Crystal & Space group & Method & Remark & Result \\
\hline
Fe7Ni8Si8 & F-43m & r2SCAN meta-GGA & - & site magnetic moment (max.) 3.08 μ_B; saturation magnetization 0.89 T; magnitude of the spin polarisation of the Fermi-level density of states 100 %; energy advantage of parallel spin alignment over the best alternative arrangement 56 meV per magnetic atom \\
uranium boron carbide & Cmcm & r2SCAN meta-GGA & - & site magnetic moment (max.) 1.00 μ_B; saturation magnetization 0.00 T; magnitude of the spin polarisation of the Fermi-level density of states 0.00 % \\
La6ReO12 & R-3 & r2SCAN meta-GGA & the magnetic order is undecided & site magnetic moment (max.) 0.45 μ_B; saturation magnetization 0.04 T; energy advantage of parallel spin alignment over the best alternative arrangement 0.0 meV per magnetic atom \\
PbCu2O4 & I41/a & r²SCAN+U+rVV10 & - & site magnetic moment (max.) 0.63 μ_B; saturation magnetization 0.00 T; energy advantage of parallel spin alignment over the best alternative arrangement -5 meV per magnetic atom \\
Sm5Pt2In & I4/mcm & r2SCAN meta-GGA & 4f moments left out & site magnetic moment (max.) 0.04 μ_B; saturation magnetization 0.03 T; magnitude of the spin polarisation of the Fermi-level density of states 3 % \\
Pb3HgRu4O14 & C2 & r2SCAN meta-GGA & - & site magnetic moment (max.) 1.17 μ_B; saturation magnetization 0.00 T; magnitude of the spin polarisation of the Fermi-level density of states 0.00 % \\
Sr2Ir3O9 & Cmcm & SCAN & - & site magnetic moment (max.) 0.67 μ_B; saturation magnetization 0.00 T; energy advantage of parallel spin alignment over the best alternative arrangement -34 meV per magnetic atom \\
Co5Ga4As2 & R-3m & r2SCAN meta-GGA & - & site magnetic moment (max.) 0.88 μ_B; saturation magnetization 0.00 T; magnitude of the spin polarisation of the Fermi-level density of states 0.00 %; energy advantage of parallel spin alignment over the best alternative arrangement -4 meV per magnetic atom \\